Computed values

r2SCAN+SOC gives the (101̄0) face of Ca₂RhZn₃ (P6₃/mmc) (4.6 Å thin film) an electron work function of 2.5 eV.
DFT-LDA gives a neutral Y vacancy in YScIn2N4 (Cmmm) (32-atom cell, from the pure elements) (remark: doubtful: it includes the strain energy of another functional's geometry) a defect formation energy of 9.0 eV.
r2SCAN meta-GGA predicts that Hg_Na in Na₂SnF₆ (sodium hexafluorostannate) (P3̄1m) (substitution level 1/6) has a net spin magnetisation per cell of 1 μB and a maximum local spin moment of 0.357 μB.
DFT-LDA predicts that W substituting for Zr in Zr2Si (I4/mcm) (1 in 16) (remark: doubtful: it includes the strain energy of another functional's geometry) has a ΔE_sub of 1.0 eV.
SOGGA gives NaAgGa2Se4 (I-4) (remark: doubtful: the cell and its end members may not have kept one structure) a mixing enthalpy with respect to I4̄2d AgGaSe₂ and I4̄2d NaGaSe₂ of 20.45 meV/atom.
r2SCAN+SOC gives Ge₃Si₅Ta₂Ti₆ (Pm) a mean density of states in a window of roughly ±0.4 eV centred on EF of 0.540 states/eV per atom.
r2SCAN meta-GGA predicts that Cu_Si⁰ in Cu₂MnS₄Si (I4̄2m) (32-atom supercell, elemental reference states) has a defect formation energy of 1.9 eV.
HSE06 hybrid DFT gives a neutral Rh-on-Zn antisite in LaRh2Zn3 (P6/mmm) (36-atom cell, from the pure elements) (remark: doubtful: it includes the strain energy of another functional's geometry) a defect formation energy of 0.3 eV.
EV93 predicts that the (110) face of AgLaYZn (P4mm) (10.2 Å thin film) has an electron work function of 2.7 eV.
r2SCAN+rVV10 gives V_As⁰ (4-fold site) in As₃CuNi₄Y₂ (P4̄m2) (supercell of 30 atoms) (remark: doubtful: the average over energy may be far from the value at the Fermi level itself, and can even change the other way) a mean density of states in a window of roughly ±0.4 eV centred on EF of 0.631 states/eV per atom.
DFT-LDA gives the (100) face of Ge₂LaNiRu (I4̄m2) (8.1 Å thin film) (remark: doubtful: it includes the strain energy of another functional's geometry) a surface energy σ of 1.6 J/m2.
HSEsol gives the (110) face of H₆LiNa₂Rh (Fm3̄m) (10.2 Å thin film) a calculated E_gap of 4.0 eV.
r2SCAN meta-GGA gives Hf₅O₆Zr (P6̄) a mean density of states in a window of roughly ±0.4 eV centred on EF of 0.042 states/eV per atom and a mixing enthalpy with respect to P6̄2m ZrO and P6̄2m HfO of -3.761 meV/atom.
rVV10 gives MoSe₄V (Pmma) a heat of formation of -0.6 eV per atom.
HSE06 hybrid DFT predicts that the (010) face of GaNi₂S₃ (Cc) (16.2 Å thin film) has a calculated E_gap of 0.0 eV.
WC predicts that Vac_V⁰ in a sheet of Se₆TiV₂ (supercell of 27 atoms) has a mean density of states in a window of roughly ±0.4 eV centred on EF of 0.472 states/eV per atom, a spin polarization around the Fermi energy of 25.83 %, a net spin magnetisation per cell of 2.77 μB and a maximum local spin moment of 0.904 μB.